Simulation summary

- otherwise Br-terminated Si(001)-(2×1), reaction SiH2Cl2(g) → SiH2Cl* + Cl* (dissociative adsorption) at the two atoms of one dimer (bare Si and bare Si), 2.36 nm² cell: transition-state theory on HSE06-D3(BJ)//r2SCAN+rVV10 (remark: r2SCAN+rVV10 missed its lab check on barriers) log10 of the rate of crossing the barrier in s⁻¹ (from the gas at 1 Torr, per free site, 800 °C) 4.2, log10 of the rate of crossing the barrier in s⁻¹ (from the gas at 1 Torr, per free site, 1000 °C) 3.8, log10 of the rate constant of crossing the barrier in s⁻¹ (from the adsorbed state, 400 °C) 11.3, log10 of the rate constant of crossing the barrier in s⁻¹ (from the adsorbed state, 600 °C) 11.5, log10 of the rate constant of crossing the barrier in s⁻¹ (from the adsorbed state, 800 °C) 11.7, log10 of the rate constant of crossing the barrier in s⁻¹ (from the adsorbed state, 1000 °C) 11.8